## bare (110) face of tungsten, reaction [C2H5S]* + HfCl4 → Cl* + [C2H5S]HfCl3 at a full inhibitor layer of diethyl disulfide (bound by Et2S2 → 2 C2H5S*; 2.7 per nm²), 1.48 nm² cell
r²SCAN+rVV10 results
remark: not checked against measurements
reaction energy to the adsorbed products, relative to the separated reactants: -0.37 eV
reaction energy to the fully separated products, referenced to the separated reactants: 1.04 eV

## amorphous SiO2 with 4.1 OH per nm², reaction O-[C8H11O2Si]* + Ru(EtCp)2 → O-Ru(EtCp)* + [C8H11O2Si]EtCp (Ru(EtCp)2 = bis(ethylcyclopentadienyl)ruthenium) at a full inhibitor layer of trimethoxy(phenyl)silane (bound by SiPh(OMe)3 + H* → SiC8H11O2* + CH4O; 2.1 per nm²), 1.45 nm² cell
ωB97M-V//r²SCAN+rVV10 results
remark: not checked against measurements; one patch of a glass that a learned potential made; the slab has a lower form
reaction energy to the adsorbed products, relative to the separated reactants: 2.03 eV

## the reaction SiI2OC(CH3)(CHC(CH3)(O))* → SiIOC(CH3)(CHC(CH3)(O))* + I* on Si-terminated PtSi(011) (axes b < a < c)
rev-vdW-DF2 results
remark: not checked against measurements
reaction energy E_rxn, non-interacting separate adsorbates: -0.39 eV

## elementary step Ru(C2H4)Cl3* + * → RuCl3* + C2H4* on Ru(0001)
optB88-vdW//rev-vdW-DF2 results
remark: this method puts whole depositions too far uphill
reaction energy E_rxn, non-interacting separate adsorbates: 0.32 eV

## reaction Ta(N(CH3)2)5* + H* → Ta(N(CH3)2)4* + HN(CH3)2* on Al-terminated Al3Ta(110)
r²SCAN+rVV10//rev-vdW-DF2 results
remark: this method puts whole depositions too far uphill
reaction energy E_rxn, non-interacting separate adsorbates: -2.12 eV

## Si(100)-(2×1):F with one F on each dimer atom, etch step (*Ge)2(*GeF)SiF + F2(g) → (*Ge)2SiF2 + *GeF2 (F2 breaking the Si-Ge dimer bond; Ge in place of three of the site's Si neighbours), 1.18 nm² cell
RPBE//r²SCAN+rVV10 results
remark: not checked against measurements
energy of reaction, separated reactants to product: -6.45 eV

## amorphous HfO2 with 6.7 OH/nm², reaction Hf(NMe2)4 → HfC8H24N4(H)* (in which the surface's O-H bond parts, with what it took from the surface in brackets; Hf(NMe2)4 = tetrakis(dimethylamido)hafnium) at a full inhibitor layer of pyrrole (bound by pyrrole + OH* → C4H4N* + H2O; 3.3 per nm²), less one molecule per cell,, 1.19 nm² cell
rev-vdW-DF2//r²SCAN+rVV10 results
remark: not checked against measurements; a product has no bond to the surface, and might desorb; one patch of a glass that a learned potential made
reaction energy to the adsorbed products, relative to the separated reactants: -1.66 eV

## Langmuir–Hinshelwood step IrCl* + H* → Ir* + HCl* on the Al/Ir-terminated (110) face of IrAl
rev-vdW-DF2 results
remark: this method puts whole depositions too far uphill
reaction energy E_rxn, non-interacting separate adsorbates: 1.92 eV

## SiHN(C(CH3)(NCH3))(CH3)* → Me-amd* + SiH* on Si-terminated IrSi(011) (b < a < c), Me-amd: N,N'-dimethylacetamidinate
rev-vdW-DF2 results
remark: not checked against measurements
reaction energy E_rxn, non-interacting separate adsorbates: 0.41 eV

## elementary step CF3C(O)2CHC(O)O* + * → CF3C(O)O* + CHC(O)O* on Cu(111)
r²SCAN+rVV10//rev-vdW-DF2 results
remark: not checked against measurements
reaction energy E_rxn, non-interacting separate adsorbates: -0.20 eV

## MoSi2(10-11) surface reaction CH2OH* → HCHO* + H* (hexagonal crystal structure, Si-terminated slab)
r²SCAN+rVV10//rev-vdW-DF2 results
remark: not checked against measurements; the surface itself rearranges
reaction energy E_rxn, non-interacting separate adsorbates: -0.88 eV

## *Al(CH3)2 + *RhCl(CO)2 → *Al(CH3)2Cl + *Rh(CO)2 on the mixed Al/Rh-terminated RhAl(110) surface
RPBE//rev-vdW-DF2 results
remark: this method puts whole depositions too far uphill
reaction energy E_rxn, non-interacting separate adsorbates: -0.87 eV

## the reaction SiCl2* → SiCl* + Cl* on Ni(111)
optB88-vdW//rev-vdW-DF2 results
remark: not checked against measurements
reaction energy E_rxn, non-interacting separate adsorbates: -0.53 eV

## TiN(111) with a full monolayer of O at the next-layer N lattice sites and 1/3 ML H bonded to O, reaction O-H* + Ru(tmm)(CO)3 → O-Ru(CO)3(tmm·H)* (Ru(tmm)(CO)3 = tricarbonyl(trimethylenemethane)ruthenium) at a full inhibitor layer of trimethoxy(propyl)silane (bound by Si(nPr)(OMe)3 + H* → SiC5H13O2* + CH4O; 1.8 per nm²), 1.62 nm² cell
optB88-vdW//r²SCAN+rVV10 results
remark: not checked against measurements
reaction energy to the adsorbed products, relative to the separated reactants: 0.53 eV

## surface reaction SiH3N(CH3)2_ads → N(CH3)2_ads + SiH3_ads on NbSi2(10-12), Si termination
rev-vdW-DF2 results
remark: not checked against measurements
reaction energy E_rxn, non-interacting separate adsorbates: -0.28 eV

## Al(CH3)F(ads) → Al(CH3)(ads) + F(ads) on CoAl(110) with mixed Al/Co termination
RPBE//rev-vdW-DF2 results
remark: this method puts whole depositions too far uphill
reaction energy E_rxn, non-interacting separate adsorbates: 0.57 eV

## BPSG with an atomic ratio B:P:Si = 3:2:14 (modeled as Si28B6P4O75), reaction Si-O + HF → Si-F + H-O of one molecule with one Si-O bond, at one 1.6 Å bond picked for a low transition state, with the attacked Si bonded to 4 O, and the leaving O to 2 Si at an angle of 138° to the bond
PBE0-D3(BJ) on r²SCAN+rVV10 geometries results
remark: the same calculation in r2SCAN+rVV10 missed its lab check on reaction energies; the glass is a bond-switching model
Δ_rE relative to the infinitely separated molecule and glass, negative if exoergic: -0.18 eV

## surface reaction CH3N(CH2)CH2(ads) + O(ads) → CH3N(CH)CH2(ads) + OH(ads) on Mo(110)
r²SCAN+rVV10//rev-vdW-DF2 results
remark: not checked against measurements
reaction energy E_rxn, non-interacting separate adsorbates: 0.74 eV

## dissociation of adsorbed N2H4 into adsorbed NH2NH and H on CH2CHCH2-precovered Rh(111) (3.0 CH2CHCH2 per nm²), 1.01 nm² cell
optB88-vdW//rev-vdW-DF2 results
remark: not checked against measurements
reaction energy E_rxn, non-interacting separate adsorbates: -0.34 eV

## cleavage of adsorbed TiBr2 into adsorbed TiBr and one Br adatom on the Si-terminated (021) face of TiSi2 in the C49 structure (lattice constants ordered a < c < b)
RPBE//rev-vdW-DF2 results
remark: this method puts whole depositions too far uphill
reaction energy E_rxn, non-interacting separate adsorbates: -0.35 eV

## Pt(111) with 8.4 F per nm² on its terrace, etch step *PtF5 + *F → PtF6(g) (the Pt is an adatom, and takes F from the terrace), 1.07 nm² cell
rev-vdW-DF2//r²SCAN+rVV10 results
remark: not checked against measurements; its electronic state is in doubt; the initial surface has a lower form; the open-shell product is less sure
net reaction energy after product desorption: 2.03 eV

## CH3CH2C(ads) → CH3CHC(ads) + H(ads) on NiSi(111) with mixed Ni/Si termination
RPBE//rev-vdW-DF2 results
remark: not checked against measurements
reaction energy E_rxn, non-interacting separate adsorbates: -0.19 eV

## clean strained-Si (001) surface (2×1, +3.0% in-plane strain), reaction Ge (adatom) + Si (top layer) → Ge (top layer) + Si (adatom) (an adatom's exchange into the top layer), 2.51 nm² cell
RPBE//r²SCAN+rVV10 results
remark: not checked against measurements; a bare dimer is flat rather than buckled in some state; its electronic state is in doubt; on this stretched face a flat dimer may be lower
reaction energy: 0.94 eV

## decomposition of surface-bound HCOOH to surface-bound HCOO and hydrogen adatom on Ir(211)
optB88-vdW//rev-vdW-DF2 results
remark: not checked against measurements
reaction energy E_rxn, non-interacting separate adsorbates: -1.18 eV

## reaction SiH* → H* + Si* on Si-terminated TiSi(210) (axes b < c < a)
rev-vdW-DF2 results
remark: not checked against measurements
reaction energy E_rxn, non-interacting separate adsorbates: -0.08 eV

## scission of surface-bound CH3C(CH)NC(CH3)N into surface-bound CH3C(CH)N and CH3CN on the Al/Ni termination of NiAl(110)
r²SCAN+rVV10//rev-vdW-DF2 results
remark: not checked against measurements
reaction energy E_rxn, non-interacting separate adsorbates: 0.19 eV

## reaction Cu(dmap)* → Cu* + dmap* on Al-terminated θ-CuAl2(001), dmap: 1-dimethylamino-2-propoxide
RPBE//rev-vdW-DF2 results
remark: this method puts whole depositions too far uphill; the surface itself rearranges
reaction energy E_rxn, non-interacting separate adsorbates: -0.05 eV

## H2(ads) + Br(ads) → HBr(ads) + H(ads) on Si-terminated TaSi2(10-12)
rev-vdW-DF2 results
remark: not checked against measurements
reaction energy E_rxn, non-interacting separate adsorbates: 0.90 eV

## hydroxylated m-ZrO2(-111) with 4.5 bridging OH/nm², reaction O-H* + MoO2Cl2 → O-MoO2Cl* + HCl at a full inhibitor layer of (dimethylamino)trimethylsilane (bound by SiMe3(NMe2) + H* → SiC3H9* + C2H7N; 3.0 per nm²), less one molecule per cell,, 1.33 nm² cell
optB88-vdW//r²SCAN+rVV10 results
remark: not checked against measurements
reaction energy to the fully separated products, referenced to the separated reactants: -1.31 eV

## Re(0001) with its terrace covered by 3.8 Cl per nm², etch step *ReCl + *Cl → ReCl2(g) (the Re is an adatom, and takes Cl from the terrace), 1.05 nm² cell
r²SCAN+rVV10 results
remark: not checked against measurements
surface reaction energy before product desorption: 0.06 eV
energy of reaction forming the adsorbed product, lowest-energy structure found: -0.02 eV

## otherwise H-passivated 4H-SiC(11-20), reaction Br* + H* → HBr(g) (recombinative desorption) at two bonded surface atoms (Si-Br and C-H), 1.07 nm² cell
HSE06-D3(BJ)//r²SCAN+rVV10 results
remark: not checked against measurements
reaction energy including product desorption: 4.17 eV
ΔE_rxn (adsorbed products, before desorption): 3.70 eV
energy cost of desorbing the gaseous product from the surface: 0.47 eV

## AlN(0001) with three NH2 and one NH3 per four surface Al atoms, reaction Mo(CO)6 → Mo(CO)5* + CO, 1.00 nm² cell
rev-vdW-DF2//r²SCAN+rVV10 results
remark: not checked against measurements; the polar slab has an unscreened field
reaction energy to the adsorbed products, relative to the separated reactants: 0.28 eV
reaction energy to the fully separated products, referenced to the separated reactants: 0.46 eV
reaction energy for desorption of the gaseous product: 0.18 eV